K2NiF4-type Ca2GeO4 (I4/mmm) was studied in the study of doping limits (r²SCAN, against HSE06's band edges), where its n-type doping limit below the conduction-band bottom equals 1.14 eV and its p-type doping limit above the valence-band top equals 0.98 eV.
Within the study of doping limits (r²SCAN, against HSE06's band edges), KLaSe2 (R-3m) is found to have a n-type doping limit below the conduction-band bottom of -0.34 eV and a p-type doping limit above the valence-band top of 0.51 eV.